DFT results

Task: estimate the TM result for Ag replacing Ir in Ca3Ir4Si4 (space group I-42m, tetragonal) (1 of 12 replaced) (remark: doubtful: it includes the strain energy of another functional's geometry).
Answer: energy of substitution 1.63 eV

Q: What does DFT-PBEsol give for the (110) surface plane of Sc5IrNi4 (space group P4/mmm, tetragonal) (8.8 Å thick film)?
A: The average DOS within approximately ±0.2 eV of the Fermi level is 0.566 states/eV per atom.

Q: What does DFT-HSE06 give for Ti substituting for Al in B2 PdAl (space group Pm-3m) (1 in 16) (remark: doubtful)?
A: The energy of substitution is 0.94 eV.

Q: What does rigid-ion Morse (force field) give for MgCrAlO4 (space group Imma)?
A: The polycrystalline shear modulus in the Voigt-Reuss-Hill approximation is 61.60 GPa, the VRH-averaged elastic modulus E is 168.0 GPa, the highest Γ-point phonon frequency of the simulation cell is 884.6 cm-1, the Poisson's ratio ν_H in the Hill approximation is 0.364, the speed of sound (longitudinal, polycrystalline) is 8.419 km/s and the polycrystalline transverse sound velocity is 3.897 km/s.

Task: estimate the PBEsol+D3 result for ordered Hg0.8Zn0.2Se0.4Te0.6 (space group Imm2, orthorhombic) (remark: doubtful: it includes the strain energy of another functional's geometry).
Answer: heat of formation -0.15 eV atom⁻¹

Task: estimate the DFT-r2SCAN result for Ti substituting for Sc in Sc2CdSe4 (space group I41/amd) (1 in 8).
Answer: maximum site-projected spin moment 0.856 Bohr magnetons

Q: What does DFT-HSE06 give for Pt replacing Si in beta-silicon nitride (1 of 18 replaced)?
A: The theoretical largest spacing between adjacent energy levels near the Fermi level is 2.031 eV and the theoretical E_gap (HOMO-LUMO) is 1.622 eV.
Measurements on undoped Si3N4 (amorphous) find a band gap of 5.0 eV (approximate value).

Task: estimate the HSE06+D3(BJ) result for Au3F8 (space group P21/c, monoclinic).
Answer: average DOS within approximately ±0.4 eV of the Fermi level 0.254 states/eV per atom

Task: estimate the DFT-PBEsol result for neutral Na on the Sn site (site 1 of 2) in ordered Na0.5Li0.5SnBr3 (space group R3, rhombohedral) (30-site supercell).
Answer: average nearest-neighbor outward relaxation at the defect site 0.003 angstrom and displacement d_max of the most displaced host atom 0.277 angstrom

Task: estimate the MACE-MPA-0+D3(BJ) (machine-learned potential) result for SrGa4O7 (space group C2/c).
Answer: heat of formation -2.30 eV atom⁻¹

Task: estimate the optPBE-vdW result for the (0001) surface plane of MnFe4 (space group R-3m, rhombohedral) (12.1 Å thick film).
Answer: average DOS within approximately ±0.2 eV of the Fermi level 1.196 states/eV per atom, spin polarisation in the vicinity of the Fermi level 23.03 % and maximum site-projected spin moment 2.580 Bohr magnetons

Task: estimate the rVV10 result for Bi substituting for Te (site 1 of 3) in Mo2V2S5Te3 (space group P3m1) (1 in 9).
Answer: average DOS within approximately ±0.4 eV of the Fermi level 0.456 states/eV per atom, spin polarisation in the vicinity of the Fermi level -19.25 %, total spin moment per cell 4.497 Bohr magnetons and maximum site-projected spin moment 0.703 Bohr magnetons

Task: estimate the DFT-PBEsol result for RbCaVCl6 (space group P312, trigonal).
Answer: heat of formation -1.83 eV atom⁻¹

Q: What does rVV10 give for a neutral vacancy on the Ti sublattice in ordered Zr0.5Ti0.5Te2 (space group P2/m, monoclinic) (48-atom host supercell, chemical potentials taken from the elemental phases)?
A: The formation energy is 3.23 eV.

Task: estimate the v2-sregTM result for Al replacing B (9-fold site) in Ta3B4 (space group Immm, orthorhombic) (1 of 20 replaced).
Answer: average DOS within approximately ±0.4 eV of the Fermi level 0.282 states/eV per atom

Q: What does DFT-r2SCAN give for the (100) surface plane of Cs2PbF2Cl2 (space group I4/mmm, tetragonal) (9.7 Å thick film)?
A: The surface formation energy is 0.19 J/m2.